Calculated properties

## TaVPt6 (P4/mmm), neutral Ta_Pt defect (next to 8 Pt and 4 V), cell size N_atoms = 32
r2SCAN meta-GGA results
remark: doubtful
mean density of states in a window of roughly ±0.4 eV centred on E_F: 0.661 states/eV per atom
near-E_F spin polarization: 46.21 %
total spin moment m_s of the cell: 9.878 μ_B